DFT results

| Crystal | Symmetry | Theory | Formation energy per atom [eV atom⁻¹] |
|---|---|---|---|
| FrIrTeO6 | Imma | r²SCAN | -1.2 |
| weberite Na2CuInF7 | - | r2SCAN+U | -2.7 |